Computed values

r2SCAN+rVV10 predicts that an orthorhombic GeN₂Zn(110) slab (Pna2₁, no. 33) has a surface energy of 2.04 J/m².
r2SCAN+rVV10 gives the (101) surface of Sn2SbAs3 (Imm2) a surface energy of 0.50 J/m².
r²SCAN predicts that the (021) surface of CsTlZnSiTe4 (C2/c) has a surface energy of 0.08 J/m².
r2SCAN+rVV10 gives a TaZn₂(111) slab (Fd3̄m, no. 227) a surface energy of 2.43 J/m².
r²SCAN gives the (01-11) surface of CdGe2Se2 (P-3m1) a surface energy of 0.50 J/m².
r²SCAN predicts that a Ni₃Si₂(111) slab (Pmmn, no. 59) (no spin) has a surface energy of 1.61 J/m².
r2SCAN+rVV10 predicts that the (40-1) surface of ZrSn2Se4 (C2/m) has a surface energy of 0.19 J/m².
r²SCAN gives an AlBW MAB phase(111) slab a surface energy of 2.17 J/m².
r2SCAN+rVV10 predicts that the (102) surface of BeGeAs2 (I-42d) has a surface energy of 1.12 J/m².
r2SCAN+rVV10 gives the (11-26) surface of BiGaSe2 (R-3m) a surface energy of 0.31 J/m².
r²SCAN predicts that a ReZr₈(010) slab (C2/m, no. 12) has a surface energy of 1.60 J/m².
r²SCAN predicts that an AlMgPt₆(211) slab (Fm3̄m, no. 225) has a surface energy of 1.95 J/m².
r²SCAN gives the (310) surface of Sr4TiTa3O12 (Cmmm) a surface energy of 1.38 J/m².
r²SCAN predicts that a HfNTi(130) slab (Cmmm, no. 65) has a surface energy of 2.32 J/m².
r²SCAN predicts that the (113) surface of NbVZn4Ga2 (P4/mmm) has a surface energy of 1.74 J/m².
r2SCAN+D4 predicts that an AsSe₄Te(310) slab (C2/m, no. 12) (remark: perhaps lowered by a distortion) has a surface energy of 0.20 J/m².